1. hexagonal molybdenum phosphide (space group P-6m2), added Cd atom, on a P site, having kicked out the P atom: r2SCAN meta-GGA q_Bader(Cd) -0.06 e, Cd magnetic moment 0 Bohr magnetons, V_rel 25.4 Å^3, nearest Cd–P separation 2.47 Å, nearest Cd–Mo separation 2.58 Å
2. zincblende cadmium telluride, silver–indium defect pair (Ag(Cd)–In(Cd)), charge state 0: r2SCAN meta-GGA ⟨q_Bader⟩ over 2 Cd atoms at 6.1 Å from the defect centre 0.59 e, q_Bader(Cd) for one atom 6.9 Å from the defect center 0.59 e